TiCo4Ge6 [I-42m], (100) surface, 9.1 Å film / HSE06 (remark: doubtful) / vacuum work function: 4.4 eV
(100) monoclinic Ta₄Mo₃ surface [C2/m], film thickness 10.1 Å / r2SCAN+rVV10 / vacuum work function: 4.2 eV